Computed values

The reaction iPrOH → C3H7O* + H* (by C-H scission; iPrOH = isopropanol) on Cu(111) (clean surface) (0.88 nm² cell, gas at 10 Pa) was studied in transition-state theory on r2SCAN+rVV10 (remark: this method missed its lab check on sticking probabilities; a structure isn't fully relaxed; assumes that the H is carried off; with estimated vibrations), where its log₁₀ of the net reaction rate per surface site (s⁻¹) at 150 °C, side reactions ignored equals -5.4, its log₁₀ of the net reaction rate per surface site (s⁻¹) at 250 °C, side reactions ignored equals -4.2, its log₁₀ of the net reaction rate per surface site (s⁻¹) at 350 °C, side reactions ignored equals -3.4 and its log₁₀ of the net reaction rate per surface site (s⁻¹) at 450 °C, side reactions ignored equals -2.8. Within transition-state theory on r2SCAN+rVV10, the reaction imidazole → N2C3H3* + H* (by N-H scission, with the H going to the surface's N) on bare TiN(100) (1.16 nm² cell, gas at 10 Pa) (remark: this method missed its lab check on sticking probabilities; its electronic state is in doubt; the product can fall back, so it assumes a further step that takes 1 s; with estimated vibrations) is found to have a log₁₀ of the net reaction rate per surface site (s⁻¹) at 150 °C, side reactions ignored of -3.9, a log₁₀ of the net reaction rate per surface site (s⁻¹) at 250 °C, side reactions ignored of -5.4, a log₁₀ of the net reaction rate per surface site (s⁻¹) at 350 °C, side reactions ignored of -6.6 and a log₁₀ of the net reaction rate per surface site (s⁻¹) at 450 °C, side reactions ignored of -7.5. The reaction [CHO2]* + MoO2Cl2 → Cl* + [CHO2]MoO2Cl at a full inhibitor layer of HCOOH (bound by HCOOH + OH* → CHO2* + H2O; 4.1 per nm²), less one molecule per cell, on non-crystalline SiO2 with 4.1 surface OH groups per square nanometer (1.45 nm² cell, gas at 10 Pa) was studied in transition-state theory on optB88-vdW//r2SCAN+rVV10 (remark: not checked against measurements; one patch of a glass that a learned potential made; the slab has a lower form; with estimated vibrations), where its log₁₀ of the net reaction rate per surface site (s⁻¹) at 250 °C, side reactions ignored equals -6.8, its log₁₀ of the net reaction rate per surface site (s⁻¹) at 400 °C, side reactions ignored equals -5.5 and its log₁₀ of the net reaction rate per surface site (s⁻¹) at 550 °C, side reactions ignored equals -4.6. The reaction O-H* + MoCl5 → O-MoCl4* + HCl at a full inhibitor layer of HCOOH (bound by HCOOH + OH* → CHO2* + H2O; 4.5 per nm²) on non-crystalline Al2O3 with 7.2 surface OH groups per square nanometer (1.11 nm² cell, gas at 10 Pa) was studied in transition-state theory on optB88-vdW//r2SCAN+rVV10 (remark: not checked against measurements; an unconfirmed saddle; one patch of a glass that a learned potential made; other bonds change too; the slab has a lower form; with estimated vibrations), where its log₁₀ of the net reaction rate per surface site (s⁻¹) at 250 °C, side reactions ignored equals -9.1, its log₁₀ of the net reaction rate per surface site (s⁻¹) at 400 °C, side reactions ignored equals -7.3 and its log₁₀ of the net reaction rate per surface site (s⁻¹) at 550 °C, side reactions ignored equals -6.2. Within transition-state theory on optB88-vdW//r2SCAN+rVV10, the reaction [I]* + Hf(NMe2)4 → NMe2* + [I]Hf(NMe2)3 (Hf(NMe2)4 = tetrakis(dimethylamido)hafnium) at a full inhibitor layer of iodoethane (bound by EtI → C2H4* + I* + ½ H2; 2.5 per nm²) on Ru(0001) (clean surface) (1.57 nm² cell, gas at 10 Pa) (remark: not checked against measurements; from a constrained structure, not a true saddle; the products lie above the transition state; with estimated vibrations) is found to have a log₁₀ of the net reaction rate per surface site (s⁻¹) at 150 °C, side reactions ignored of -15.0, a log₁₀ of the net reaction rate per surface site (s⁻¹) at 250 °C, side reactions ignored of -13.4 and a log₁₀ of the net reaction rate per surface site (s⁻¹) at 350 °C, side reactions ignored of -12.2. The reaction [C6H5N]H* + Ru(EtCp)2 → [C6H5N]Ru(EtCp)* + EtCpH (Ru(EtCp)2 = bis(ethylcyclopentadienyl)ruthenium) at a full inhibitor layer of aniline (bound by aniline → C6H6N* + ½ H2; 2.0 per nm²), less one molecule per cell, on Co(0001) (clean surface) (1.47 nm² cell, gas at 10 Pa) was studied in transition-state theory on rev-vdW-DF2//r2SCAN+rVV10 (remark: not checked against measurements; with estimated vibrations), where its log₁₀ of the net reaction rate per surface site (s⁻¹) at 150 °C, side reactions ignored equals -16.9, its log₁₀ of the net reaction rate per surface site (s⁻¹) at 250 °C, side reactions ignored equals -13.9 and its log₁₀ of the net reaction rate per surface site (s⁻¹) at 350 °C, side reactions ignored equals -11.9. Within transition-state theory on HSE06-D3(BJ)//r2SCAN+rVV10, the reaction Hf(NMe2)4 → HfC8H24N4(H)* (in which the surface's O-H bond parts, with what it took from the surface in brackets; Hf(NMe2)4 = tetrakis(dimethylamido)hafnium) at a full inhibitor layer of benzenethiol (bound by PhSH + OH* → C6H5S* + H2O; 4.2 per nm²) on amorphous HfO2 with 6.7 OH per nm² (1.19 nm² cell, gas at 10 Pa) (remark: not checked against measurements; a product has no bond to the surface, and might desorb; an unconfirmed saddle; one patch of a glass that a learned potential made; other bonds change too; the product can fall back, so it assumes a further step that takes 1 s; with estimated vibrations) is found to have a log₁₀ of the net reaction rate per surface site (s⁻¹) at 150 °C, side reactions ignored of -26.6, a log₁₀ of the net reaction rate per surface site (s⁻¹) at 250 °C, side reactions ignored of -22.6 and a log₁₀ of the net reaction rate per surface site (s⁻¹) at 350 °C, side reactions ignored of -21.4. The reaction Hf(NMe2)4 → C8H23HfN4* + H* (by C-H scission; Hf(NMe2)4 = tetrakis(dimethylamido)hafnium) at a full inhibitor layer of N,N-dimethylaniline (bound by PhNMe2 → C8H10N* + ½ H2; 2.0 per nm²) on W(110) (clean surface) (1.48 nm² cell, gas at 10 Pa) was studied in transition-state theory on rev-vdW-DF2//r2SCAN+rVV10 (remark: not checked against measurements; assumes that the H is carried off; with estimated vibrations), where its log₁₀ of the net reaction rate per surface site (s⁻¹) at 150 °C, side reactions ignored equals -14.0, its log₁₀ of the net reaction rate per surface site (s⁻¹) at 250 °C, side reactions ignored equals -12.6 and its log₁₀ of the net reaction rate per surface site (s⁻¹) at 350 °C, side reactions ignored equals -11.6. The reaction [C4H10O3Si]H* + HfCp(NMe2)3 → [C4H10O3Si]Hf(C5H5)(NMe2)2* + HNMe2 (HfCp(NMe2)3 = (cyclopentadienyl)tris(dimethylamido)hafnium) at a full inhibitor layer of butyltrihydroxysilane (bound by Si(nBu)(OH)3 + NH2* → SiC4H11O3* + NH3; 3.4 per nm²), less one molecule per cell, on a-Si3N4 with an areal density of 4.3 per nm² for NH2 and 4.3 per nm² for NH (1.16 nm² cell, gas at 10 Pa) was studied in transition-state theory on r2SCAN+rVV10 (remark: not checked against measurements; its edge-sharing tetrahedra may be unusually reactive; one patch of a glass that a learned potential made; the reference layer relaxed to a lower form; the slab has a lower form; with estimated vibrations), where its log₁₀ of the net reaction rate per surface site (s⁻¹) at 150 °C, side reactions ignored equals 4.1, its log₁₀ of the net reaction rate per surface site (s⁻¹) at 250 °C, side reactions ignored equals 4.1 and its log₁₀ of the net reaction rate per surface site (s⁻¹) at 350 °C, side reactions ignored equals 4.0. Within transition-state theory on rev-vdW-DF2//r2SCAN+rVV10, the reaction Si-H* + HfCpCl3 → Si-Cl* + HfH(C5H5)Cl2 (HfCpCl3 = trichloro(cyclopentadienyl)hafnium) on Si(100)-(2×1) with two H per dimer, one on each dimer atom (1.18 nm² cell, gas at 10 Pa) (remark: this method missed its lab check on sticking probabilities) is found to have a log₁₀ of the net reaction rate per surface site (s⁻¹) at 150 °C, side reactions ignored of -10.6, a log₁₀ of the net reaction rate per surface site (s⁻¹) at 250 °C, side reactions ignored of -8.9, a log₁₀ of the net reaction rate per surface site (s⁻¹) at 350 °C, side reactions ignored of -7.7 and a log₁₀ of the net reaction rate per surface site (s⁻¹) at 450 °C, side reactions ignored of -6.9. The reaction O-[C3H9Si]* + MoCl5 → O-MoCl4* + [C3H9Si]Cl at a full inhibitor layer of (dimethylamino)trimethylsilane (bound by SiMe3(NMe2) + H* → SiC3H9* + C2H7N; 3.4 per nm²) on amorphous TiO2 with 4.1 OH per nm² (1.46 nm² cell, gas at 10 Pa) was studied in transition-state theory on rev-vdW-DF2//r2SCAN+rVV10 (remark: not checked against measurements; a surface atom is drawn up, over an unknown barrier; an unconfirmed saddle; one patch of a glass that a learned potential made; other bonds change too; with estimated vibrations), where its log₁₀ of the net reaction rate per surface site (s⁻¹) at 250 °C, side reactions ignored equals -6.4, its log₁₀ of the net reaction rate per surface site (s⁻¹) at 400 °C, side reactions ignored equals -5.3 and its log₁₀ of the net reaction rate per surface site (s⁻¹) at 550 °C, side reactions ignored equals -4.5. Within transition-state theory on r2SCAN+rVV10, the reaction Mo(CO)6 → Mo(CO)5* + CO* at a full inhibitor layer of 1,2,4-triazole (bound by triazole → C2H3N3*; 2.6 per nm²) on Mo(110) (clean surface) (1.54 nm² cell, gas at 10 Pa) (remark: not checked against measurements; from a constrained structure, not a true saddle; other bonds change too; the inhibitors move aside, over an unknown barrier; the top may be a constrained point on the way into the layer; with estimated vibrations) is found to have a log₁₀ of the net reaction rate per surface site (s⁻¹) at 150 °C, side reactions ignored of 3.7, a log₁₀ of the net reaction rate per surface site (s⁻¹) at 250 °C, side reactions ignored of 2.8 and a log₁₀ of the net reaction rate per surface site (s⁻¹) at 350 °C, side reactions ignored of 2.1. Within transition-state theory on HSE06-D3(BJ)//r2SCAN+rVV10, the reaction MoO2Cl2 → MoO2Cl* + Cl* at a full inhibitor layer of aniline (bound by aniline + OH* → C6H6N* + H2O; 4.3 per nm²) on non-crystalline InGaZnO4 with 6.9 surface OH groups per square nanometer (1.16 nm² cell, gas at 10 Pa) (remark: not checked against measurements; an unconfirmed saddle; one patch of a glass that a learned potential made; the product can fall back, so it assumes a further step that takes 1 s; the slab has a lower form; with estimated vibrations) is found to have a log₁₀ of the net reaction rate per surface site (s⁻¹) at 250 °C, side reactions ignored of -6.5, a log₁₀ of the net reaction rate per surface site (s⁻¹) at 400 °C, side reactions ignored of -8.0 and a log₁₀ of the net reaction rate per surface site (s⁻¹) at 550 °C, side reactions ignored of -8.9. Within transition-state theory on r2SCAN+rVV10, the reaction HfCpCl3 → Hf(C5H5)Cl2* + Cl* (HfCpCl3 = trichloro(cyclopentadienyl)hafnium) on m-ZrO2(-111) hydroxylated with 4.5 bridging OH nm⁻² (1.33 nm² cell, gas at 10 Pa) (remark: this method missed its lab check on sticking probabilities; includes a rearrangement of the surface; the product can fall back, so it assumes a further step that takes 1 s) is found to have a log₁₀ of the net reaction rate per surface site (s⁻¹) at 150 °C, side reactions ignored of 2.1, a log₁₀ of the net reaction rate per surface site (s⁻¹) at 250 °C, side reactions ignored of 1.7, a log₁₀ of the net reaction rate per surface site (s⁻¹) at 350 °C, side reactions ignored of 1.3 and a log₁₀ of the net reaction rate per surface site (s⁻¹) at 450 °C, side reactions ignored of 1.0. Within transition-state theory on ωB97M-V//r2SCAN+rVV10, the reaction HfCp2Cl2 → HfC10H10Cl* + Cl* (HfCp2Cl2 = dichlorobis(cyclopentadienyl)hafnium) on non-crystalline Ta2O5 with 4.7 surface OH groups per square nanometer (1.27 nm² cell, gas at 10 Pa) (remark: r2SCAN+rVV10 missed its lab check on sticking probabilities; one patch of a glass that a learned potential made; other bonds change too; the product can fall back, so it assumes a further step that takes 1 s; the slab has a lower form; with estimated vibrations) is found to have a log₁₀ of the net reaction rate per surface site (s⁻¹) at 150 °C, side reactions ignored of 2.3, a log₁₀ of the net reaction rate per surface site (s⁻¹) at 250 °C, side reactions ignored of 1.6, a log₁₀ of the net reaction rate per surface site (s⁻¹) at 350 °C, side reactions ignored of -0.7 and a log₁₀ of the net reaction rate per surface site (s⁻¹) at 450 °C, side reactions ignored of -2.6.